Formula  Symmetry  Case  Functional  Remark  Result
diamond cubic Si  Fd3̄m  Pt(Si)-Liᵢ complex, lowest-energy structure taken separately for each charge  HSE06  the spin is unsure; a charge isn't stable at this strain  ΔE_f at -2% biaxial strain in the (001) plane, lowest-energy defect orientation, q = -1, E_F = E_VBM -121 meV; ΔE_f at +2% biaxial strain in the (001) plane, lowest-energy defect orientation, q = -1, E_F = E_VBM -321 meV
diamond-cubic Ge  -  Al(Ge)-Hᵢ complex, lowest-energy structure taken separately for each charge  HSE06  it may have changed its form  formation energy relative to the unstrained crystal at -2% biaxial strain in the (001) plane, most stable orientation, defect charge 0 124 meV